Computed values

Crystal & Symmetry & System & Method & Result \\
\hline
AgCo2Sn & F-43m & - & GGA-PBE & heat of formation 0.3 eV/atom \\
BiSb3Se4Te2 & - & two-dimensional structure, +0.8% equibiaxial in-plane strain & PET-MAD-S 1.6 (machine-learned potential) & elastic strain energy 0.858 meV atom⁻¹; mean in-plane 2D stress (positive = tensile) 0.558 N/m \\